Simulation summary

We ran r²SCAN on NiCu2Sn2 [P-6m2] (+2.4% shear strain between [1-100] and [0001]) and found that its lowest zone-centre optic mode frequency (negative when imaginary) is 85.86 cm⁻¹.
When Ag2 Ge1 Mg1 Se4 [I4̄2m, tetragonal] is calculated with PET-OMAD-S (machine-learned potential), the lowest zone-centre optic mode frequency (negative when imaginary) is 31.82 cm⁻¹.
When Sr2Au [Fm-3m] is calculated with SevenNet-0 (machine-learned potential), the lowest zone-centre optic mode frequency (negative when imaginary) is 63.73 cm⁻¹.
We ran LDA on PbGe7 [I-42m] and found that its lowest zone-centre optic mode frequency (negative when imaginary) is 60.11 cm⁻¹.
When K1 Li2 P1 [R3m, rhombohedral] is calculated with PET-OMat-S (machine-learned potential), the lowest zone-centre optic mode frequency (negative when imaginary) is 60.91 cm⁻¹.
We ran LDA on Be1 Se1 [P4/nmm, tetragonal] (+1% uniaxial deformation along [100], cell otherwise fixed) and found that its lowest zone-centre optic mode frequency (negative when imaginary) is 130.2 cm⁻¹.
When Au1 Ta8 [I4/mmm, tetragonal] is calculated with PET-OMat-S (machine-learned potential), the lowest zone-centre optic mode frequency (negative when imaginary) is 75.43 cm⁻¹.
When Ba1 Cu2 Hf1 Se4 [I222, orthorhombic] is calculated with PBEsol, the lowest zone-centre optic mode frequency (negative when imaginary) is -33.70 cm⁻¹.
When Ba1 Be1 Ca1 Sb2 [Cmc2₁, orthorhombic] (at p = 2 GPa) is calculated with N12, the lowest zone-centre optic mode frequency (negative when imaginary) is 51.39 cm⁻¹.
When LaPdAs [F-43m] is calculated with AM05, the lowest zone-centre optic mode frequency (negative when imaginary) is 113.2 cm⁻¹.
We ran r²SCAN on Mg1 Se5 Zn4 [I4̄m2, tetragonal] (using the MgZn₄S₅ cell parameters) and found that its lowest zone-centre optic mode frequency (negative when imaginary) is 32.35 cm⁻¹, its ε_∞ (isotropic average) is 5.875, its direction-averaged n(0) is 2.424 and its n_e − n_o is -0.024.
When Sc2GaN3 [C2/m] is calculated with PBEsol, the lowest zone-centre optic mode frequency (negative when imaginary) is 75.23 cm⁻¹.
We ran HSE06 on C5 Si3 Ta2 [P3m1, trigonal] and found that its lowest zone-centre optic mode frequency (negative when imaginary) is 58.63 cm⁻¹.
We ran r²SCAN on Zr3B4 [Immm] and found that its lowest zone-centre optic mode frequency (negative when imaginary) is 193.0 cm⁻¹.
We ran r²SCAN on Co1 Sn2 Y1 [Cmcm, orthorhombic] and found that its lowest zone-centre optic mode frequency (negative when imaginary) is 72.51 cm⁻¹.
When Au1 Pd1 Sc1 Zn1 [F4̄3m, cubic] is calculated with HSE06, the lowest zone-centre optic mode frequency (negative when imaginary) is 80.05 cm⁻¹.
When Se4 Tl3 V1 [I4̄3m, cubic] (biaxially strained by +4.5% in the (111) plane, cell otherwise fixed) is calculated with r²SCAN, the lowest zone-centre optic mode frequency (negative when imaginary) is 20.32 cm⁻¹, the ε_∞ (isotropic average) is 7.271 and the direction-averaged n(0) is 2.696.
We ran r²SCAN on O6 Pb1 S1 Sr1 [P312, trigonal] (using the SrGeSO₆ cell parameters) and found that its lowest zone-centre optic mode frequency (negative when imaginary) is -105.4 cm⁻¹, its ε_∞ (isotropic average) is 3.539, its direction-averaged n(0) is 1.881 and its n_e − n_o is -0.169.
When Cd2 Se1 Te1 [P3m1, trigonal] is calculated with vdW-DF3-opt2, the lowest zone-centre optic mode frequency (negative when imaginary) is 25.93 cm⁻¹.
When IrAuCu2 [R3m] is calculated with HSE06, the lowest zone-centre optic mode frequency (negative when imaginary) is 50.32 cm⁻¹.
When Sr2Zn2O2SeTe [P3m1] is calculated with r²SCAN, the lowest zone-centre optic mode frequency (negative when imaginary) is 47.78 cm⁻¹, the directionally averaged lattice thermal conductivity κ_L at 300 K is 4.213 W/mK, the lattice thermal conductivity perpendicular to the c axis at 300 K is 5.267 W/mK, the lattice contribution to the c-axis thermal conductivity at 300 K is 2.105 W/mK and the mean phonon thermal conductivity κ_ph at 300 K, excluding phonon-isotope scattering is 4.281 W/mK.
We ran r2SCAN+D3(BJ)-ATM on At3 Ca1 Na1 [P6₃/mmc, hexagonal] and found that its lowest zone-centre optic mode frequency (negative when imaginary) is -75.83 cm⁻¹, its ε_∞ (isotropic average) is 3.659, its direction-averaged n(0) is 1.913 and its n_e − n_o is -0.018.
We ran r²SCAN on cubic BP (sheared by +3% between the [110] and [001] axes) and found that its lowest zone-centre optic mode frequency (negative when imaginary) is 800.3 cm⁻¹.
When Al3 Ga2 In1 Sb6 [P3m1, trigonal] (biaxially strained by +1% in the (112̄0) plane) is calculated with PBEsol, the lowest zone-centre optic mode frequency (negative when imaginary) is 27.07 cm⁻¹.